First-principles data

According to RS-DDH, Sr₅MgO₆ [#12] has a calculated lowest direct bandgap of 6.007 eV.
According to LDA, Rb2Pt [Fm-3m] has a calculated lowest direct bandgap of 1.678 eV.
At the RS-DDH level, SrCdS2O8 [P-3m1] shows a calculated lowest direct bandgap of 8.246 eV.
According to HSE06+D3, F [#12] (under 3 GPa pressure) has a calculated lowest direct bandgap of 5.719 eV.